We ran r²SCAN+rVV10 on the reaction HfCl4 → HfCl3* + Cl* (dissociative adsorption) on W(110), with half a layer of O in threefold hollows (2×1) (1.13 nm² cell) and found that its Bader charge of reacting W (TS) is 0.54 e, its Bader charge of reacting O (TS) is -1.25 e, its Bader charge of reacting Hf (TS) is 2.44 e and its Bader charge of reacting Cl (TS) is -0.64 e.